Compound; Symmetry; System; measured; Method; Remark; Result
diamond-cubic germanium; -; -; Poisson's ratio = 0.28, longitudinal speed of sound = 5400 m/s, or 5.4 km/s, transverse speed of sound = 3.207 km/s (cubic, 0 K), Debye temperature = 370 K (diamond structure, approximate value); LDA; -; "Poisson's ratio (Voigt–Reuss–Hill average) 0.222; polycrystalline longitudinal sound velocity 5.056 km s⁻¹; aggregate shear-wave velocity V_S 3.023 km s⁻¹; Debye temperature from elastic constants 352.1 K"
trigonal Zn2Sc2O5; #164; (10-10) face, d_slab = 5.5 Å; -; r2SCAN+D3(BJ)-ATM; -; electron affinity χ 4.4 eV
orthorhombic Mg2BaS3; #71; (010) face, d_slab = 12.9 Å; -; GAM; doubtful: it includes the strain energy of another functional's geometry; surface formation energy 0.4 J/m²
tetragonal InAu5; #123; Ag atom occupying an Au lattice site (AgAu) (next to 9 Au and 1 In), substitution level 1/20; -; mBEEF; doubtful: it includes the strain energy of another functional's geometry; energy of substitution -0.1 eV
orthorhombic Y4CN; #74; (110) face, d_slab = 5.0 Å; -; HSE; -; calculated bandgap energy 0.0 eV
monoclinic Ga5P2As2Sb; #8; -; -; r²SCAN; -; average bond length from P to its 4 closest atoms 2.390 angstrom
trigonal Al2CoF9; #164; neutral F vacancy (VF) (next to 1 Al and 1 Co), 36 atoms per supercell, pure elements as reference; -; r²SCAN; doubtful: the reference from which the result counts may be unsound; defect formation energy 2.1 eV
hexagonal magnesium cyanamide; #194; Sb atom occupying a Mg lattice site (SbMg), substitution level 1/18; -; r²SCAN; -; "net spin magnetisation per cell 1 μB; highest spin moment of any atom 0.312 μB"
orthorhombic V3AsN; #63; (110) face, d_slab = 11.7 Å; -; HSE; doubtful: it includes the strain energy of another functional's geometry; surface formation energy 1.8 J/m²
rhombohedral Ag4GeSb3Te8; #166; -; -; LDA; -; heat of formation -0.1 eV atom⁻¹
BiGa2AlN4; Ama2; -; -; GGA-PBEsol; -; "E_onset (α = 10 μm⁻¹) 1.639 eV; reflectivity R(λ = 589 nm) 28.46 %; refractive index n (λ = 589 nm) 2.587; extinction coefficient at 589 nm 1.264; refractive index n (λ = 193 nm) 1.830; extinction coefficient at 193 nm 1.616"
tetragonal Ca4Sr8Ba; #87; (100) face, d_slab = 14.8 Å; -; HSE; -; work function 2.6 eV
cubic niobium monoxide; #221; W atom occupying a Nb lattice site (WNb), 8.33% W doping; -; GGA-PBEsol; -; DOS near E_F (about ±0.4 eV) 0.436 states/eV per atom
orthorhombic Al3Au2IrZrHf2; #38; (010) face, d_slab = 11.6 Å; -; HSE; doubtful: it includes the strain energy of another functional's geometry; surface formation energy 2.0 J/m²
rhombohedral InAg3Au; #160; Pb atom occupying an In lattice site (PbIn), substitution level 1/7; -; r2SCAN+rVV10; -; DOS near E_F (about ±0.4 eV) 0.284 states/eV per atom
trigonal Pt2Ti2SSe7; #156; neutral S-on-Se antisite (SSe) (site 2 of 7), 36 atoms per supercell, pure elements as reference; -; r2SCAN+D3(BJ); -; defect formation energy -0.3 eV
rhombohedral DyRbO2; #166; (11-20) face, d_slab = 3.5 Å; -; r²SCAN; -; net magnetic moment μ 1.2 μB per atom
orthorhombic TlNa4I5; #71; (001) face, d_slab = 11.5 Å; -; HSE; -; surface formation energy 0.2 J/m²
rhombohedral Pt2HfS6; #148; -; -; rVV10; doubtful; CBM effective mass 0.74 m0
VNbO4; Pmma; -; -; HISS; -; net magnetic moment μ 0.3 μB per atom
tetragonal GaIrZr4; #97; (100) face, d_slab = 9.9 Å; -; r²SCAN; -; work function 3.3 eV
monoclinic Au2Y2Sr2SeS5; #6; -; -; PET-OMAD-S (machine-learned potential); -; heat of formation -1.6 eV atom⁻¹
tetragonal AlAg2Y3; #123; (110) face, d_slab = 5.0 Å; -; SOGGA; -; calculated bandgap energy 0.0 eV
monoclinic Zn2CdSSe2; #8; -; -; HSE; -; calculated bandgap energy 2.1 eV